Computed values

TaO2 in Pca21 by r2SCAN meta-GGA => √⟨v_F²⟩ 1.28 10⁵ m/s, a-axis plasma frequency 1.20 eV, ħω_p,b 0.66 eV, intraband plasma frequency for c-axis polarisation 1.11 eV
rock-salt HfC in Fm-3m by r2SCAN meta-GGA => √⟨v_F²⟩ 7.65 10⁵ m/s, a-axis plasma frequency 3.74 eV, ħω_p,b 3.74 eV, intraband plasma frequency for c-axis polarisation 3.74 eV